| crystal | symmetry | case | theory | mean NN distance [Å] | minimum first-shell distance around Sn [Å] | longest center-to-vertex distance in the Sn coordination polyhedron [Å] |
|---|---|---|---|---|---|---|
| Ni3Au3Sn2 | R-3m | (11-20)-plane biaxial strain: +1.5%, cell clamped out of plane | GGA-PBEsol | 2.600 | 2.510 | 2.922 |